Calculated properties

| Crystal | Symmetry | System | Method | Remark | Result |
|---|---|---|---|---|---|
| tetragonal BaCoFeP$_{2}$ | I$\bar{4}$m2, tetragonal | v$_{Co}^{×}$ defect, 25-atom supercell | vdW-DF-cx | - | D(E) averaged from about 0.4 eV below to about 0.4 eV above E$_{F}$ 0.572 states/eV per atom |
| SrPd4Si2 | P42/mnm | neutral Sr interstitial, 28-atom cell | DFT (PBEsol) | doubtful: the cell, or its vacuum, may be too small for this result | D(E) averaged from about 0.4 eV below to about 0.4 eV above E$_{F}$ 0.390 states/eV per atom |
| tetragonal S$_{4}$V$_{5}$ | I4/m, tetragonal | - | optPBE-vdW | - | D(E) averaged from about 0.4 eV below to about 0.4 eV above E$_{F}$ 0.654 states/eV per atom |
| tetragonal MgMnSn | P4/nmm, tetragonal | - | HSEsol | - | D(E) averaged from about 0.4 eV below to about 0.4 eV above E$_{F}$ 0.277 states/eV per atom; spin polarization around the Fermi energy -20.60 %; maximum local spin moment 4.335 μ_B |